Simulation summary

PBEsol ΔSCF on r2SCAN+rVV10 geometries run on bare amorphous HfO2, Hf atom (in Cl3Hf; bonded to 3 Cl, and to 2 O of the surface) of reacted HfCl4 (split into Cl3Hf (on Hf and O) and Cl (on Hf)), coverage 0.84 per nm² (remark: its lab check passed, but had no case like this; one small patch, and a learned potential made the glass; its calibration, in a metal, may not carry over; other products may be lower; less sure for a transition metal in a compound) finished: core-level Hf 4f7/2 binding energy (from the vacuum level of the adsorbate-free surface, calibrated to one measured line) = 21.96 eV